Compound, Space group, Functional, Result
CsFeI3, C2/c, r2SCAN+U+rVV10, field gradient Vzz (Cs) 2.54 ×10²¹ V/m²; field gradient's asymmetry (Cs) 0.23; quadrupole coupling size (Cs) 0.211 MHz; highest NQR line (Cs) 0.045 MHz; field gradient Vzz (Fe) 18.3 ×10²¹ V/m²; field gradient's asymmetry (Fe) 0.13
Nd2Cu(SO4)2(TeO3)2, P-1, r2SCAN+U, mean field temperature without 4f moments 7.3 K; Curie Weiss temperature without 4f moments -7.3 K; magnon bandwidth 3.8 meV; fastest magnon speed 3.0 km/s; slowest magnon speed 0.12 km/s
BaMg2Ni9, R-3m, r2SCAN, field gradient Vzz (Ba) -4.33 ×10²¹ V/m²; field gradient's asymmetry (Ba) 0.00; quadrupole coupling size (Ba) 24.7 MHz; highest NQR line (Ba) 12.4 MHz; field gradient Vzz (Mg) 0.15 ×10²¹ V/m²; field gradient's asymmetry (Mg) 0.00
MnIr6Al5, Cmmm, r2SCAN, formation energy -1.0 eV per atom